First-principles data

crystal; symmetry; case; theory; remark; result; measured
hexagonal Gd2O3; P-3m1; -2% uniaxial strain along [11-20]; DFT-PBE; -; largest atomic spin magnetic moment 6.880 μ_B; -
In2PAs; P-4m2; +2% biaxial strain in the (100) plane, other dimensions held; PET-OMat-S (machine-learned potential); without LO-TO splitting; ω_max(Γ) 268 cm⁻¹; -
HfZr2NbN4; Cmmm; -; DFT-PBEsol; -; "unit cell dimension a 6.366 Å; unit-cell parameter b 8.993 Å; lattice constant c 3.174 Å; density 9.318 g/cm3; average distance from each atom to its closest neighbor 2.233 Å"; -
TaOTe; Cmmm; -; MACE-MPA-0 (machine-learned potential); -; "Voigt–Reuss–Hill shear modulus 37.73 GPa; Young's modulus E in the Hill approximation 102.4 GPa; ν_VRH 0.357; vL (polycrystal) 4.207 km s⁻¹; speed of sound (shear waves, polycrystal) 1.985 km s⁻¹; θD^el 250.3 K"; -
KLiO; F-43m; -; PW91; -; atomic volume 17 Å3/atom; -
YSn3; Fm-3m; at 3 GPa; DFT-PBEsol; -; atomic volume 25 Å3/atom; -
palladium diphosphide (PdP2); C2/c; -; PBE0; -; calculated band gap Eg 1.5 eV; band gap = 0.65 eV
wurtzite zinc telluride; -; -; DFT-PBEsol; -; "density 5.776 g/cm3; average distance from each atom to its closest neighbor 2.620 Å; unit cell dimension a 4.269 Å; lattice constant c 7.030 Å; mean bond length between the Te site and its 4 nearest neighbours 2.622 Å"; "a = 4.31, c = 7.09 Å (wurtzite, 298 K); ZnTe (F-43m): density = 5.636 g/cm³ (300 K)"